{"formula": "monoclinic Al1 In1 Sb2", "sg": "Cm", "xc": "DFT (PBEsol)", "average volume per atom [Å^3/atom]": 25}